Calculated properties

Calculations on an ordered monolayer of the alcohol C10H5F17O (R-OH → RO* + H*, R = 1H,1H,2H,2H-perfluorodecyl, H* on a surface anion) on bare GaN(10-10) surface (2.43 molecules per nm², 2 per cell) with r2SCAN+rVV10 on rev-vdW-DF2 geometries (remark: this kind of calculation missed its lab check; such changes were mostly too negative) yield a change in work function on coating (the step in the vacuum level, with no band bending) of -0.05 eV.

With optB88-vdW on rev-vdW-DF2 geometries, we obtain for an ordered monolayer of the phosphonic acid C12H27O3P (R-PO(OH)2 → RPO3H* + ½ H2, R = dodecyl) on bare ZrN(100) surface (3.82 molecules per nm², 2 per cell) (remark: this kind of calculation missed its lab check; such changes were mostly too negative; noisy by about 0.05 eV) a change in work function on coating of 0.29 eV.

Calculations on an ordered monolayer of the phosphonic acid C6H7O3P (R-PO(OH)2 → RPO3H* + H*, R = phenyl, H* on a surface anion) on bare AlN(10-10) surface (4.32 molecules per nm², 2 per cell) with BEEF-vdW on rev-vdW-DF2 geometries (remark: this kind of calculation missed its lab check; such changes were mostly too negative; protons moved, so the layer isn't quite the equation's product; the molecules pull a cation off the surface, and may etch it) yield a change in work function on coating (the step in the vacuum level, with no band bending) of -0.14 eV.

With rev-vdW-DF2, we obtain for an ordered monolayer of the sulfonic acid C6H6O3S (R-SO3H → RSO3* + ½ H2, R = phenyl) on pristine Co(0001) (3.17 molecules per nm², 1 per cell) (remark: this kind of calculation missed its lab check; such changes were mostly too negative) a change in work function on coating of -0.60 eV.

Calculations on an ordered monolayer of the alcohol C8H18O (R-OH → RO* + ½ H2, R = octyl) on pristine Al(111) (4.15 molecules per nm², 2 per cell) with optB88-vdW on rev-vdW-DF2 geometries (remark: this kind of calculation missed its lab check; such changes were mostly too negative; noisy by about 0.05 eV; a thicker slab binds a little more weakly) yield a change in work function on coating of -1.48 eV.

Calculations on an ordered monolayer of the phosphonic acid C10H6F17O3P (R-PO(OH)2 → RPO3H* + ½ H2, R = 1H,1H,2H,2H-perfluorodecyl) on bare NiAl(110) surface (2.47 molecules per nm², 2 per cell) with BEEF-vdW on rev-vdW-DF2 geometries (remark: this kind of calculation missed its lab check; such changes were mostly too negative) yield a change in work function on coating of -0.20 eV.

With rev-vdW-DF2, we obtain for an ordered monolayer of the phosphonic acid C18H39O3P (R-PO(OH)2 → RPO3H* + ½ H2, R = octadecyl) on pristine Cu(110) (3.19 molecules per nm², 2 per cell) (remark: this kind of calculation missed its lab check; such changes were mostly too negative; a thicker slab binds a little more weakly) a change in work function on coating of -1.06 eV.

Calculations on an ordered monolayer of the phosphonic acid C4H11O3P (R-PO(OH)2 → RPO3H* + ½ H2, R = butyl) on bare TiC(100) (4.29 molecules per nm², 2 per cell) with BEEF-vdW on rev-vdW-DF2 geometries (remark: this kind of calculation missed its lab check; such changes were mostly too negative) yield a change in work function on coating of -0.07 eV.

Calculations on an ordered monolayer of the amine C10H6F17N (R-NH2 → RNH2*, R = 1H,1H,2H,2H-perfluorodecyl) on unpassivated (110) face of rutile-structured TiO$_2$ (2.61 molecules per nm², 1 per cell) with rev-vdW-DF2 (remark: this kind of calculation missed its lab check; sensitive to the slab's thickness; such changes were mostly too negative) yield a change in work function on coating (the step in the vacuum level, with no band bending) of -0.65 eV.

Calculations on an ordered monolayer of C6H6O (R-OH → RO* + ½ H2, R = phenyl) on pristine Ta(110) (4.35 molecules per nm², 2 per cell) with BEEF-vdW on rev-vdW-DF2 geometries (remark: this kind of calculation missed its lab check; such changes were mostly too negative; a ring has leant over, and binds through its carbons) yield a change in work function on coating of -1.80 eV.

Calculations on an ordered monolayer of the carboxylic acid C13H26O2 (R-COOH → RCOO* + ½ H2, R = dodecyl) on pristine Nb(110) (3.72 molecules per nm², 2 per cell) with rev-vdW-DF2 (remark: this kind of calculation missed its lab check; such changes were mostly too negative; a carboxylate has bent over, and binds through its carbon too) yield a change in work function on coating of -1.02 eV.

With rev-vdW-DF2, we obtain for an ordered monolayer of the carboxylic acid C12H22O2 (R-COOH → RCOO* + ½ H2, R = undec-10-enyl) on bare Au(111) (4.58 molecules per nm², 1 per cell) (remark: this kind of calculation missed its lab check; such changes were mostly too negative; without the herringbone reconstruction) a change in work function on coating of -0.61 eV.

With rev-vdW-DF2, we obtain for an ordered monolayer of the phosphonic acid C8H19O3P (R-PO(OH)2 → RPO3H* + ½ H2, R = octyl) on pristine Pd(111) (3.81 molecules per nm², 1 per cell) (remark: this kind of calculation missed its lab check; r2SCAN+rVV10's magnetism here may be an artefact; such changes were mostly too negative; without spin, though the layer may be magnetic) a change in work function on coating of -1.20 eV.

Calculations on an ordered monolayer of the phosphonic acid C18H39O3P (R-PO(OH)2 → RPO3* + H2, R = octadecyl) on pristine Ag(111) (3.97 molecules per nm², 2 per cell) with r2SCAN+rVV10 on rev-vdW-DF2 geometries (remark: this kind of calculation missed its lab check; such changes were mostly too negative) yield a change in work function on coating of 0.61 eV.

Calculations on an ordered monolayer of the carboxylic acid C9H18O2 (R-COOH → RCOO* + ½ H2, R = octyl) on pristine Ir(111) (5.24 molecules per nm², 1 per cell) with BEEF-vdW on rev-vdW-DF2 geometries (remark: this kind of calculation missed its lab check; such changes were mostly too negative) yield a change in work function on coating of -2.10 eV.

With rev-vdW-DF2, we obtain for an ordered monolayer of the phosphonic acid C10H6F17O3P (R-PO(OH)2 → RPO3H* + ½ H2, R = 1H,1H,2H,2H-perfluorodecyl) on pristine Ti(0001) (2.69 molecules per nm², 1 per cell) (remark: this kind of calculation missed its lab check; r2SCAN+rVV10's magnetism here may be an artefact; such changes were mostly too negative; a packing that reacted further is lower, so the layer may not last; without spin, though the layer may be magnetic) a change in work function on coating of -0.92 eV.

Calculations on an ordered monolayer of the alkene C12H7F17 (Ge-H* + R-CH=CH2 → Ge-CH2CH2R*, R = 1H,1H,2H,2H-perfluorodecyl) on Ge(111), with one H on each top Ge atom (2.41 molecules per nm², 1 per cell) with rev-vdW-DF2 (remark: this kind of calculation missed its lab check; such changes were mostly too negative) yield a change in work function on coating (the step in the vacuum level, with no band bending) of -0.06 eV.

Calculations on an ordered monolayer of the thiol C6H6S (R-SH → RS* + ½ H2, R = phenyl) on bare Rh(111) (3.22 molecules per nm², 1 per cell) with rev-vdW-DF2 (remark: this kind of calculation missed its lab check; such changes were mostly too negative) yield a change in work function on coating of -1.58 eV.

With optB88-vdW on rev-vdW-DF2 geometries, we obtain for an ordered monolayer of the sulfonic acid C8H18O3S (R-SO3H → RSO3* + ½ H2, R = octyl) on pristine Ni(111) (4.81 molecules per nm², 1 per cell) (remark: this kind of calculation missed its lab check; such changes were mostly too negative; noisy by about 0.05 eV) a change in work function on coating of -0.59 eV.

With r2SCAN+rVV10 on rev-vdW-DF2 geometries, we obtain for an ordered monolayer of the carboxylic acid C7H5F9O2 (R-COOH → RCOO* + ½ H2, R = 1H,1H,2H,2H-perfluorohexyl) on bare RuAl(110) surface (3.19 molecules per nm², 2 per cell) (remark: this kind of calculation missed its lab check; r2SCAN+rVV10's magnetism here may be an artefact; such changes were mostly too negative) a change in work function on coating of 0.83 eV.

With BEEF-vdW on rev-vdW-DF2 geometries, we obtain for an ordered monolayer of the alcohol C12H26O (R-OH → RO* + H*, R = dodecyl, H* on a surface anion) on unpassivated (110) face of rutile-structured GeO$_2$ (2.8 molecules per nm², 1 per cell) (remark: this kind of calculation missed its lab check; sensitive to the slab's thickness; such changes were mostly too negative) a change in work function on coating (the step in the vacuum level, with no band bending) of -1.54 eV.

With BEEF-vdW on rev-vdW-DF2 geometries, we obtain for an ordered monolayer of the carboxylic acid C13H10O2 (R-COOH → RCOO* + H*, R = biphenyl-4-yl, H* on a surface anion) on bare m-HfO$_2$(001) surface (3.79 molecules per nm², 2 per cell) (remark: this kind of calculation missed its lab check; such changes were mostly too negative; the surface may rebuild to a lower form; includes a rearrangement of the surface) a change in work function on coating (the step in the vacuum level, with no band bending) of -2.38 eV.

Calculations on an ordered monolayer of the amine C8H19N (R-NH2 → RNH2*, R = octyl) on bare MgO(100) surface (4.55 molecules per nm², 2 per cell) with r2SCAN+rVV10 on rev-vdW-DF2 geometries (remark: this kind of calculation missed its lab check; such changes were mostly too negative) yield a change in work function on coating (the step in the vacuum level, with no band bending) of -1.53 eV.

With r2SCAN+rVV10 on rev-vdW-DF2 geometries, we obtain for an ordered monolayer of the carboxylic acid C12H25NO2 (R-COOH → RCOO* + ½ H2, R = 11-aminoundecyl) on pristine Ru(0001) (3.97 molecules per nm², 1 per cell) (remark: this kind of calculation missed its lab check; such changes were mostly too negative) a change in work function on coating of -2.62 eV.